Calculations on As replacing N in β-Si₃N₄ (charge -3, spin 1/2, on the N site with 3 Si at a mean 1.74 Å, about C1 symmetry, nucleus: N with 3 Si at 1.70 to 1.82 Å, 4.11 Å from the atom with the most spin) with PBEsol on HSE06 geometries (remark: this charge is never the stable one) yield an isotropic part of the nitrogen-14 hyperfine tensor of 15.1 MHz, a ¹⁴N anisotropic hyperfine constant b (A∥ = a + 2b) of 1.99 MHz, a ¹⁴N quadrupole coupling constant e²qQ/h of -2.06 MHz and a spin-up minus spin-down electron count in the atom's Voronoi cell of 0.048 electrons.

With PBEsol on HSE06 geometries, we obtain for a Ga self-interstitial in hexagonal GaN (charge +2, spin 1/2, about C3v symmetry, nucleus: N with 4 Ga at 1.93 to 1.95 Å, 5.85 Å from the atom with the most spin, mean of 3 alike) an isotropic part of the nitrogen-14 hyperfine tensor of 4.22 MHz, a ¹⁴N anisotropic hyperfine constant b (A∥ = a + 2b) of 0.41 MHz and a spin-up minus spin-down electron count in the atom's Voronoi cell of 0.009 electrons.

With r²SCAN on HSE06 geometries, we obtain for an Al monovacancy in wurtzite AlN (charge 0, spin 3/2, about C3v symmetry, nucleus: N with 4 Al at 1.88 to 1.90 Å, 2.94 Å from the atom with the most spin, mean of 6 alike) (remark: in a test radical the isotropic part was over 25% off the all-electron value) an isotropic part of the nitrogen-14 hyperfine tensor of 1.15 MHz and a ¹⁴N anisotropic hyperfine constant b (A∥ = a + 2b) of 0.68 MHz.